Formula	Case	Theory	Remark	E_bind (> 0 if bound) relative to interstitial F 5.0 Å into amorphous InGaZnO4, E_F at VBM (a-InGaZnO4) [eV]	F dissociation energy to interstitial F 5.0 Å into a-InGaZnO4, E_F at mid-gap of a-InGaZnO4 [eV]
near-interfacial V_O defect with one F atom added, a-HfO2 on a-InGaZnO4	6.3 Å into the a-InGaZnO4 from interface 1	HSE06	one site in one model; a nearby site is lower; a lower state of another sort isn't counted; a lower structure may be missing; not checked against measurements	1.91	1.91